[r2SCAN meta-GGA] Zn₈AgY₃ in R3m, rhombohedral: modulus of rigidity = 32.1 GPa, elastic modulus (E) = 84.8 GPa, Poisson's coefficient ν = 0.32, crystallographic density D_x = 6.91 g/cm3, bulk modulus B = 79.1 GPa, elastic anisotropy (universal index) = 0.51
[r2SCAN meta-GGA] MnFeNiAl in F-43m: modulus of rigidity = 97.3 GPa, elastic modulus (E) = 245 GPa, Poisson's coefficient ν = 0.26, crystallographic density D_x = 6.92 g/cm3, bulk modulus B = 168 GPa, elastic anisotropy (universal index) = 1.2